With rev-vdW-DF2 on r2SCAN+rVV10 geometries, we obtain for the reaction As-Se + HF → As-F + H-Se of one molecule with one As-Se bond in As2Se3 glass (scission of a representative 2.4 Å bond, with 3 Se around the attacked arsenic and 2 As subtending 100° at the leaving selenium) (remark: not checked against measurements; a learned potential made the glass) an initial-state energy (molecule next to the bond) referenced to the free gas and the bare glass of -0.34 eV.